Within HSE06, Cu_i in orthorhombic Sb2Se3 (Pnma) is found to have a Cu–Se nearest-neighbour bond length for charge +3 of 2.36 Å, a Cu–Se nearest-neighbour bond length for charge +1 of 2.39 Å and a Cu–Se nearest-neighbour bond length for charge -1 of 2.33 Å.